First-principles data

rhombohedral RbFe(SeO3)(SeO4) [R-3m, No. 166] by r2SCAN+U (remark: has imaginary modes; without LO-TO splitting) => highest-frequency Γ mode without LO–TO splitting 972 cm^-1
perovskite praseodymium chromite, at 600 K by r2SCAN+U => lattice contribution to the thermal conductivity along a within one grain of size 100 nm 2.8 W m⁻¹ K⁻¹, intragrain lattice thermal conductivity along b for a grain size of 100 nm 2.8 W m⁻¹ K⁻¹, c-axis lattice thermal conductivity of a single 100 nm grain 2.9 W m⁻¹ K⁻¹
blödite-type Na2Cd(SO4)2·4H2O by r2SCAN => average on-site force constant of Na 47 N/m, average on-site force constant of Cd 155 N/m, average on-site force constant of H 260 N/m, average on-site force constant of S 1227 N/m, average on-site force constant of O 420 N/m
monoclinic AgMn(PO4)2 [C2/m, No. 12] by r2SCAN+U and HSE06 => electronic dielectric constant 4.54, vibrational part of the static dielectric constant 5.43, refractive index 2.13, birefringence magnitude 0.339, sub-bandgap reflectance 0.130, electronic contribution to the polarizability 17.9 Å³ per formula unit
1T-platinum(IV) sulfide [P-3m1, No. 164] by r2SCAN+rVV10 => average phonon frequency of the Pt atoms 153 cm^-1, average phonon frequency of the S atoms 304 cm^-1
cubic Mg3Ti2Al18 [Fd-3m, No. 227] by r2SCAN => √⟨u²⟩ per Cartesian component for Mg at 298 K 0.121 Å, √⟨u²⟩ per Cartesian component for Ti at 298 K 0.059 Å, √⟨u²⟩ per Cartesian component for Al at 298 K 0.090 Å
monoclinic CaLaFeCrO6 [Pc, No. 7] by r2SCAN+U and HSE06 => electronic dielectric constant 5.71, vibrational part of the static dielectric constant 36.6, refractive index 2.39, birefringence magnitude 0.097, sub-bandgap reflectance 0.168, electronic contribution to the polarizability 16.6 Å³ per formula unit
tetragonal GaAlSb2 [I-42d, No. 122] by r2SCAN => constant-volume temperature coefficient of the bandgap at 300 K -0.32 meV/K, constant-volume zero-point band-gap renormalisation -36 meV, explicit electron-phonon contribution to the Eg shift at 300 K (zero-point plus thermal) -109 meV
orthorhombic potassium fluoroberyllate [Pnma, No. 62] by r2SCAN => √⟨u²⟩ per Cartesian component for K at 298 K 0.134 Å, √⟨u²⟩ per Cartesian component for Be at 298 K 0.111 Å, √⟨u²⟩ per Cartesian component for F at 298 K 0.152 Å
tetragonal SrZn2WN4 [I-42m, No. 121] by r2SCAN (remark: without LO-TO splitting) => highest-frequency Γ mode without LO–TO splitting 895 cm^-1
tetragonal UCoGa5 [P4/mmm, No. 123] by r2SCAN => average on-site force constant of U 221 N/m, average on-site force constant of Co 159 N/m, average on-site force constant of Ga 105 N/m
matlockite-type bismuth oxide iodide by r2SCAN+rVV10 => constant-volume specific heat (Cv, 298 K) 0.195 kJ/(kg K)
orthorhombic TaO2I [Cmcm, No. 63] by r2SCAN+rVV10 => average on-site force constant of Ta 422 N/m, average on-site force constant of O 245 N/m, average on-site force constant of I 80 N/m
monoclinic Mn2CrSe3S [Cm, No. 8], at 300 K by r2SCAN (remark: metallic, and in good metals electrons carry most of the heat; the lattice part leaves out scattering by electrons, so may be too high) => lattice thermal conductivity κL in the a direction 1.6 W m⁻¹ K⁻¹, lattice thermal conductivity κl in the b direction 2.4 W m⁻¹ K⁻¹, κL along c 1.7 W m⁻¹ K⁻¹
tetragonal KGdTe4 [P4/nbm, No. 125], at 300 K by r2SCAN+rVV10 => lattice contribution to the thermal conductivity along a within one grain of size 100 nm 1.4 W m⁻¹ K⁻¹, intragrain lattice thermal conductivity along b for a grain size of 100 nm 1.4 W m⁻¹ K⁻¹, c-axis lattice thermal conductivity of a single 100 nm grain 0.45 W m⁻¹ K⁻¹
orthorhombic BaCaZnP2 [Cmc2_1, No. 36] by r2SCAN+rVV10 => constant-volume specific heat (Cv, 298 K) 0.382 kJ/(kg K)
La3NiInS7 [P63], at 300 K by r2SCAN => cubic anharmonicity of the forces at classical thermal amplitudes as a percentage of the harmonic term 19, percentage share of four-phonon interactions in the scattering of heat-conducting phonons 5, percentage contribution of tunneling to thermal conductivity 16
tetragonal AgCd2GaTe4 [I-42m, No. 121], holes in the valence band by HSE06 + SOC => Seebeck coefficient at 300 K and a carrier concentration of 1e+18 cm⁻³ 436 uV/K, Seebeck coefficient at 300 K and a carrier concentration of 1e+19 cm⁻³ 252 uV/K, Seebeck coefficient at 300 K and a carrier concentration of 1e+20 cm⁻³ 105 uV/K, Seebeck coefficient at 300 K and a carrier concentration of 1e+21 cm⁻³ 31 uV/K
tetragonal Mg4MnTe4Se [I-4, No. 82], at 300 K by r2SCAN+rVV10 => frequency below which phonons contribute 50% of κL 30 cm^-1, frequency below which phonons contribute 90% of κL 65 cm^-1
monoclinic HfSnSi2O7 [C2, No. 5], holes in the valence band by HSE06 + SOC => Seebeck coefficient at 600 K and a carrier concentration of 1e+18 cm⁻³ 753 uV/K, Seebeck coefficient at 600 K and a carrier concentration of 1e+19 cm⁻³ 555 uV/K, Seebeck coefficient at 600 K and a carrier concentration of 1e+20 cm⁻³ 358 uV/K, Seebeck coefficient at 600 K and a carrier concentration of 1e+21 cm⁻³ 170 uV/K
rhombohedral BFO by PBEsol+U (remark: without LO-TO splitting) => highest-frequency Γ mode without LO–TO splitting 620 cm^-1 [experimental value: highest zone-centre phonon = 598.84 cm⁻¹ (R3c, E mode, highest Raman-active mode)]
NiAs-type barium monoxide [P6_3/mmc, No. 194], holes in the valence band by r2SCAN + SOC => Seebeck coefficient at 900 K and a carrier concentration of 1e+18 cm⁻³ 860 uV/K, Seebeck coefficient at 900 K and a carrier concentration of 1e+19 cm⁻³ 662 uV/K, Seebeck coefficient at 900 K and a carrier concentration of 1e+20 cm⁻³ 464 uV/K, Seebeck coefficient at 900 K and a carrier concentration of 1e+21 cm⁻³ 269 uV/K
orthorhombic YIrAl [Pnma, No. 62] by r2SCAN => square root of the a-axis mean-square displacement of Al at 298 K 0.086 Å, root mean square displacement (RMSD) of Al along the crystallographic b axis at 298 K 0.085 Å, 298 K rms displacement ⟨u_c²⟩^(1/2) of aluminum atoms 0.080 Å
orthorhombic scandium monoxide [Pmmn, No. 59] by r2SCAN => ħω_ph at 50% of cumulative ρ(77 K) 22 meV